Simulation summary

Q: What does DD-RSH-CAM give for a Ta interstitial (Ta(i)) in GeAsSe (#52) (remark: this charge state isn't settled)?
A: The nearest-neighbor Ta-Se distance (charge state -3) is 2.32 Å.

Task: estimate the DD-RSH-CAM result for a Ta atom occupying a Zn lattice site (TaZn) in zinc-blende ZnSe.
Answer: nearest-neighbor Ta-Se distance (charge state 0) 2.50 Å and distance of the Ta atom from the lattice site, charge 0 0.32 Å